{"compound": "ordered MnSi1.5Ge0.5", "space_group": "Amm2", "method": "LDA", "volume [Å³ per atom]": 11.7}
{"compound": "(110)-oriented Pt4PdZn5 surface", "space_group": "P4/mmm", "system": "6.0 Å slab", "method": "HSE06", "work function [eV]": 4.67}